Within AM05, the (100) ordered Sc<sub>0.75</sub>In<sub>0.25</sub>N surface (space group #139) (9.0 Å slab) is found to have an electron affinity of 2.50 eV.

A 2D sheet of BiSb<sub>3</sub>Se<sub>2</sub>Te<sub>4</sub> was studied in hybrid DFT (HSE06), where its electron affinity equals 4.38 eV.

Neutral interstitial O (O<sub>i</sub>) in BaSr<sub>2</sub>Ti<sub>3</sub>O<sub>9</sub> (space group #123) (pure-element reservoirs, 30-atom supercell) was studied in DFT (PBEsol) (remark: doubtful), where its defect formation energy equals 4.37 eV.

CrNi<sub>3</sub> (space group #187) was studied in MEAM (force field), where its volume equals 11.2 Å³/atom.